First-principles data

With DFT (r2SCAN), we obtain for La2IrAg (P21/m, No. 11) a lattice constant a of 6.166 Å, a lattice constant b of 4.482 Å, a lattice constant c of 8.371 Å, a density of 8.918 g/cm³, a mean distance to the nearest neighbour of 2.904 Å and a β of the conventional cell of 111.5 °.